First-principles data

r²SCAN predicts that MgSb2(BF4)2F6 (R3, rhombohedral) has an electronic permittivity by r2SCAN of 2.28.
r2SCAN+U predicts that Ti3O5 (C2/m) has a bulk modulus of 138 GPa.
r2SCAN+U predicts that the (100) facet of ZnNiMnF6 (zinc nickel manganese fluoride) (P4_2nm, tetragonal) has a surface energy of 0.70 J/m².
r2SCAN+rVV10 predicts that Sr11Bi4Sb6 (strontium bismuth antimonide) (I4/mmm, tetragonal) has a volume of 34.8 Å³ per atom.